Crystal & Space group & Case & Functional & Remark & Result \\
\hline
Ru(0001) (clean surface) & - & (1-ethyl-1,4-cyclohexadiene)(ethylbenzene)ruthenium adsorbed on a full inhibitor layer of bis(dimethylamino)dimethylsilane (bound by SiMe2(NMe2)2 → SiC6H17N2* + ½ H2; 1.9 per nm²), less one molecule per cell,, 1.57 nm² periodic slab, gas held at 10 Pa & transition-state theory on rev-vdW-DF2//r2SCAN+rVV10 & not checked against measurements; with estimated vibrations & log₁₀ of the equilibrium fractional surface coverage of the undissociated molecule at 250 °C, reactions excluded -0.9 \\
aqueous-phase scission of the silicon–oxygen bond in Si(OSiH3)2(OH)-OSiH3 (a molecular model for SiO2) by the H2PO4⁻ ion & - & microsolvated by 3 extra waters, 1 mol/L etchant, associative route & ωB97M-V/SMD//B3LYP-D4 & this method missed its lab check & electronic energy ΔE of the prereaction complex referenced to the free reactants -56.3 kJ/mol; electronic energy of the Si–O bond-forming first transition state with respect to the separated reactants -33.8 kJ/mol; E_elec rel. to isolated reactants (INT, adduct) -41.6 kJ/mol; relative electronic energy of transition state 2 (Si-O scission and H transfer, separated reactants as zero) -11.8 kJ/mol; electronic energy change from the isolated reactants to the product complex -48.2 kJ/mol \\
free-standing (110) slab of monoclinic (P21/c) HfO2 with 8 cation layers & - & each face with 3 extra O in peroxide form per 38 Å² surface cell & r2SCAN+rVV10 & not checked against measurements & average bond distance in metal layer 1 counting inward from the surface (mean of top and bottom) 2.090 Å; average bond distance in metal layer 2 counting inward from the surface (mean of top and bottom) 2.154 Å; average bond distance in metal layer 3 counting inward from the surface (mean of top and bottom) 2.124 Å; average bond distance in metal layer 4 counting inward from the surface (mean of top and bottom) 2.124 Å \\
isolated neutral Y–Sn diatomic system & - & lowest state found, referenced to the free atoms & scalar-relativistic PBE0 & not checked against measurements & potential energy of interaction with the atoms 0.7 Å apart 977.4 eV; potential energy of interaction with the atoms 0.8 Å apart 585.6 eV; potential energy of interaction with the atoms 0.9 Å apart 361.7 eV; potential energy of interaction with the atoms 1 Å apart 232.9 eV; potential energy of interaction with the atoms 1.1 Å apart 155.0 eV; potential energy of interaction with the atoms 1.2 Å apart 105.1 eV \\
isolated neutral Ne–Ga diatomic system & - & lowest state found, referenced to the free atoms & scalar-relativistic MP2 & not checked against measurements & potential energy of interaction with the atoms 1.8 Å apart 1.787 eV; potential energy of interaction with the atoms 2 Å apart 0.926 eV; potential energy of interaction with the atoms 2.2 Å apart 0.479 eV; potential energy of interaction with the atoms 2.4 Å apart 0.241 eV; potential energy of interaction with the atoms 2.6 Å apart 0.114 eV; potential energy of interaction with the atoms 2.8 Å apart 0.049 eV \\
the aqueous cleavage of the Ga-O bond of Ga(OH)2(H2O)-OGa(OH)2(H2O) (a cluster model of Ga2O3) by NH2OH (by its O) & - & 3 further explicit waters, etchant at 1 mol/L, a path on which the metal first binds the new group & r2SCAN-D4/SMD//B3LYP-D4 & this method missed its lab check; the metal has fewer neighbors than in many solids, so may react far more easily than its film; the metal may hold too few waters; ωB97M-V's barriers on metals are below measured ones; forms with a further bridge, which can be much lower, were left out & Gibbs free energy of activation ΔG‡ at 25 °C for the greatest climb from the reactants or any previously reached minimum 27.6 kJ/mol; lg(k/s⁻¹) per bond from Eyring theory at 25 °C and c(etchant) = 1 mol/L 8.0 \\
CoSi & P213 & randomly placed interstitial N atoms, 6.2 per 100 lattice sites, atoms at rest, averaged over directions & LDA + Kubo-Greenwood on PBEsol geometries & not checked against measurements; unreliable and perhaps mostly an artifact, as the method gives even the perfect crystal a sizable resistivity; the host has few or slow carriers, so it may be off severalfold; run without spin, though such a defect may be magnetic & ρ_0 397 μΩ·cm; residual resistivity per unit defect concentration 64 μΩ cm per % of sites \\
gaseous RuF2(NH2) & - & name: amidodifluororuthenium & B2GP-PLYP-D3(BJ)//ωB97X-D3(BJ) & not checked against measurements; a ground state's spin is unsure; spin-contaminated & ionization energy without geometry relaxation 9.34 eV; ionization energy (adiabatic) 9.09 eV \\
a-InGaZnO (In:Ga:Zn = 2:2:1) & - & In atom (bonded to 5 O at 2.09 to 2.23 Å) (the lower in coupling of 2 such), melt-quench model no. 5, without defects & HSE06 on r2SCAN geometries & such values missed their lab check, which had only other elements; a learned potential made the glass; the sign means little, as η is near 1 & ¹¹⁵In NMR quadrupolar coupling parameter C_Q 180 MHz \\
gallium zinc oxide (amorphous, 2 Ga per 1 Zn) & - & O atom (bonded to 1 Ga and 2 Zn at 1.83 to 1.95 Å), melt-quench model no. 2, without defects & r²SCAN & such values missed their lab check; a learned potential made the glass & oxygen-17 quadrupolar coupling C_Q 5.59 MHz; asymmetry η_Q of the quadrupole coupling tensor 0.39 \\
clean TiN(100) & - & diethyl disulfide adsorbed, 1.16 nm² periodic slab, gas held at 10 Pa & transition-state theory on r2SCAN+rVV10 & not checked against measurements & log₁₀ of the equilibrium fractional surface coverage of the undissociated molecule at 250 °C, reactions excluded -3.4 \\
gas-phase oxidative addition Ir(EtCp) + H2O → IrH(EtCp)(OH) & - & - & r2SCAN-D4//ωB97X-D3(BJ) & the same calculation in ωB97M-V missed its lab check on activation energies; strong spin-orbit coupling is left out & enthalpy of activation at 298 K (singlet pathway, from separated reactants) -75.9 kJ/mol \\
ionization equilibrium C10H16N2O8 ⇌ H⁺ + C10H15N2O8⁻ (aqueous) & - & ligand, in any protonation state: ethylenediaminetetraacetate & PBE0-D3(BJ)/SMD//B3LYP-D4 with 12 explicit outer waters & the method's mean absolute error on like measurements is 1.6 log units & −log₁₀ K_a (T = 25 °C) 0.2 \\
aqueous equilibrium [TiO2Cl(OH)]²⁻ + Cl⁻ + H2O + H⁺ ⇌ [TiOCl2(OH)2(H2O)]²⁻ & - & - & r2SCAN-D4/SMD//B3LYP-D4 with 12 explicit outer waters & not checked against measurements, and ωB97M-V/SMD's mean absolute error on binding constants is 1.8 log units; a species often fell apart among outer waters & log10 equilibrium constant (25 °C) 3.7 \\
reaction RhCp(CO)* → Rh(Cp)* + CO* on Al/Rh-terminated RhAl(110) & - & - & r2SCAN+rVV10//rev-vdW-DF2 & the same calculation in rev-vdW-DF2 missed its lab check & forward activation barrier from the adsorbed reactant 0.51 eV \\
gas-phase ion-pair formation e⁻ + BH2(SiMe3) → BH(SiMe3)⁺ + H⁻ + e⁻ & - & - & PBE0-D3(BJ)//ωB97X-D3(BJ) & not checked against measurements & 0 K thermochemical threshold energy 10.49 eV \\
gaseous In(CH2SiMe3)Cl2 & - & name: dichloro(trimethylsilylmethyl)indium & PBE0-D3(BJ)//ωB97X-D3(BJ) & not checked against measurements & ionization energy without geometry relaxation 9.60 eV; ionization energy (adiabatic) 8.99 eV; EA_v 0.30 eV; electron affinity (adiabatic) 1.72 eV; anion VDE 2.63 eV \\
conversion of adsorbed CH3CH2C(O)CHCHCHCH and adsorbed oxygen into adsorbed CH3CHC(O)CHCHCHCH and adsorbed OH on Ni(111) & - & - & harmonic transition-state theory on optB88-vdW//rev-vdW-DF2 & the same calculation in rev-vdW-DF2 missed its lab check on barriers; close to its periodic image, so may depend on the cell's size; the barrier may be too low, as DFT didn't follow the whole path & log10(k_rev/s⁻¹) at 300 °C, per site at unit coverages 7.2 \\
TiSi2 & Cmcm & freestanding nanowire (growth direction [100], diameter 0.55 nm), 6 atoms per unit cell, composition Ti2Si4 & PBEsol on rescaled r2SCAN geometries & not checked against measurements & E − E_bulk per atom at 0 K 1.488 eV per atom; excess energy normalized by the nominal surface area at 0 K 2.36 J/m^2 \\
rhombohedral YOF & R-3m & N_{F} defect & r2SCAN with HSE06 band edges & a further charge may be stable; the carriers may be the host's own; a charge may not be stable & highest stable charge state 4 e \\
an isolated pair of neutral Ru and Pb atoms & - & lowest electronic state found, positive if the Pb end is positive & scalar-relativistic r2SCAN & - & dipole moment at R = 1.5 Å 0.40 D; dipole moment at R = 1.6 Å 0.05 D; dipole moment at R = 1.8 Å -0.08 D; dipole moment at R = 2 Å -0.67 D; dipole moment at R = 2.2 Å -0.62 D; dipole moment at R = 2.4 Å -0.42 D \\
ZrF4 + HCl → ZrClF3 + HF (gas-phase protonolysis) & - & - & transition-state theory with Eckart tunneling on r2SCAN-D4//ωB97X-D3(BJ) & the same calculation in ωB97M-V missed its lab check on rates & log₁₀ of the rate coefficient in cm³ molecule⁻¹ s⁻¹ at 100 °C in the high-pressure limit -13.1; log₁₀ of the rate coefficient in cm³ molecule⁻¹ s⁻¹ at 200 °C in the high-pressure limit -13.0; log₁₀ of the rate coefficient in cm³ molecule⁻¹ s⁻¹ at 300 °C in the high-pressure limit -12.9; log₁₀ of the rate coefficient in cm³ molecule⁻¹ s⁻¹ at 400 °C in the high-pressure limit -12.8 \\
cyclo[CH(O)CHCH2CHCHCH]* + O* → cyclo[CH(O)CHCHCHCHCH]* + OH* on Ir(111) & - & - & r2SCAN+rVV10//rev-vdW-DF2 & not checked against measurements & ΔE_r (each adsorbed species calculated separately) -0.09 eV \\
reaction Al(CH3CH(CH2)CH3)(dmap)* → Al(dmap)* + CH3CH(CH2)CH3* on Al-terminated θ-CuAl2(001) & - & dmap: 1-dimethylamino-2-propoxide & harmonic transition-state theory on r2SCAN+rVV10//rev-vdW-DF2 & the same calculation in rev-vdW-DF2 missed its lab check on barriers & 200 °C forward rate constant, log10(k/s⁻¹) 6.4; 300 °C forward rate constant, log10(k/s⁻¹) 7.5; 400 °C forward rate constant, log10(k/s⁻¹) 8.3; log10(k_rev/s⁻¹) at 300 °C, per site at unit coverages 9.6 \\